Computed values

Formula & Symmetry & System & Functional & Remark & Result \\
\hline
CaS2C2O6F6 & R-3 & +2.4% biaxial strain in the (0001) plane, other dimensions held & r²SCAN+D3(BJ) & doubtful & hole mass (harmonic mean over directions) 6.719 m_e \\
Zn$_{3}$Cd$_{2}$Se$_{3}$Te$_{2}$ & R3m, no. 160 & at 1 GPa & HSE06 hybrid DFT & - & calculated smallest direct gap 0.855 eV \\